Computed values

Crystal & Symmetry & Case & Method & Remark & Surface energy σ [J/m2] \\
\hline
(11-20)-oriented LuSF surface & R-3m, no. 166 & 3.9 Å film & DFT-HSE06 & - & 0.48 \\
BaPdO3 & C2/m & (010) surface, 11.3 Å film & SCAN+rVV10 & doubtful: it includes the strain energy of another functional's geometry & 0.94 \\
Zr4NbN4 & I4/m & (100) surface, 10.6 Å film & r²SCAN+D3(BJ)+SOC & doubtful: it includes the strain energy of another functional's geometry & 2.56 \\
(010)-oriented MgLa3Pt2AuIn2 surface & Amm2, no. 38 & 13.2 Å film & DFT-r2SCAN & - & 1.03 \\
(010)-oriented Fe5Ni surface & C2/m, no. 12 & 7.3 Å film & DFT-PBEsol & not the ground state & 3.05 \\
(100)-oriented Sr2TiO3F2 surface & P4/nmm, no. 129 & 7.5 Å film & DFT-HSE06 & - & 0.53 \\
(100)-oriented Ti3Ru4Al surface & I4/mmm, no. 139 & 6.4 Å film & DFT-r2SCAN & - & 2.80 \\
(110)-oriented MgCuP surface & F-43m, no. 216 & 8.2 Å film & DFT (LDA) & doubtful: it includes the strain energy of another functional's geometry & 0.87 \\
(001)-oriented CoSn4 surface & I4_1/acd, no. 142 & 5.8 Å film & r²SCAN+rVV10 & - & 0.78 \\
(100)-oriented Ni4Zn3Ge surface & I4/mmm, no. 139 & 5.7 Å film & DFT-r2SCAN & - & 1.55 \\
(010)-oriented Zr3Zn4In2 surface & C2/m, no. 12 & 4.4 Å film & DFT-PBEsol & - & 1.41 \\
(11-20)-oriented RbPbTlBr6 surface & P312, no. 149 & 11.3 Å film & DFT-r2SCAN & - & 0.11 \\